ruthenium thermal ALD on a Ru(10-15) substrate with [Ru(C6H6)(chd)] as precursor and O3 and H2 as first and second co-reactants, doses: 10 Pa for 2 s then 100 Pa for 10 s then 100 Pa for 10 s, with 5 s purges, chd: 1,3-cyclohexadiene by a mean-field microkinetic model on RPBE//rev-vdW-DF2 (worse than guessing on published processes) (remark: this model missed its lab check; every site acts as a step edge in the model; the precursor already loosens a ligand as it lands; the model has no sink for the precursor's carbon, so any that stays limits growth; self-limited growth; growth that counts as self-limited may still rise with the dose) => net Ru loading per cycle at T = 200 °C 2.2 atoms/nm²
thermal ALD of RuSi on Ru/Si-terminated CsCl-type RuSi(110) from Ru(dmbd)(CO)3, then SiH3CH3, doses: 10 Pa for 2 s then 100 Pa for 10 s, with 5 s purges, dmbd: 2,3-dimethylbutadiene by a mean-field microkinetic model on optB88-vdW//rev-vdW-DF2 (worse than guessing on published processes) (remark: this model missed its lab check; growth from the precursor alone may be false; the model has no sink for the precursor's carbon, so any that stays limits growth; no growth of RuSi, with solid C favoured; that may be false, as this functional puts deposition too far uphill) => net Ru loading per cycle at T = 100 °C 0.00 atoms/nm², net Si loading per cycle at T = 100 °C 0.00 atoms/nm², net Ru loading per cycle at T = 300 °C 0.00 atoms/nm², net Si loading per cycle at T = 300 °C 0.00 atoms/nm², net Ru loading per cycle at T = 400 °C 0.00 atoms/nm², net Si loading per cycle at T = 400 °C 0.00 atoms/nm²